First-principles data

| Crystal | Case | Functional | Distance between the bromine solute and its closest molybdenum neighbor [Å] | net Bader charge of the Br solute [e] | V_Vor(Br solute) [Å^3] |
|---|---|---|---|---|---|
| Br-doped Σ5 (210)[001] symmetric tilt grain boundary of bcc Mo | ground-state solute position, one solute per 0.89 nm² of boundary | r²SCAN | 2.53 | -0.75 | 17.0 |